- unsupported 5-cation-layer Hf0.5Zr0.5O2 (111) slab cleaved from the monoclinic P21/c phase, Hf/Zr alternating plane by plane, coverage of 1 added O (as peroxide) per 49 Å² on each face: r2SCAN on r2SCAN+rVV10 geometries (remark: not checked against measurements) surface energy (mean of both faces, relative to the crystal and free O2 at 0 K) 1.5 J m⁻², relative energy ΔE taking the bulk m-phase (P21/c) and isolated O2 at 0 K as zero 463.1 meV per cation, oxygen adsorption energy E_ads per adatom in the peroxo configuration, with respect to the clean film and O2 (exothermic if negative) 0.319 eV, abs(E_vac(top face) − E_vac(bottom face)) 0.09 eV
- a free-standing (001) film of 6 cation layers cut from non-polar orthorhombic (Pbcn) ZrO2, indexed on a 5.0 × 5.6 × 5.2 Å cell, with 2 H2O taken up on each face per 28 Å² cell: HSE06 on r2SCAN+rVV10 geometries (remark: the same calculation in r2SCAN+rVV10 missed its lab check; the Pbcn crystal isn't quite a minimum; it may have no barrier to the lower form; only metastable) surface energy (mean of both faces, relative to the crystal and free H2O at 0 K) -0.1 J m⁻²
- unsupported 5-cation-layer HfO2 (111) slab cleaved from the monoclinic P21/c phase, surface loading of 5 H2O for every 49 Å² of each face: PBEsol on r2SCAN+rVV10 geometries (remark: the same calculation in r2SCAN+rVV10 missed its lab check) surface energy (mean of both faces, relative to the crystal and free H2O at 0 K) -0.5 J m⁻², E_ads per H2O on the clean slab (negative if exothermic) -1.176 eV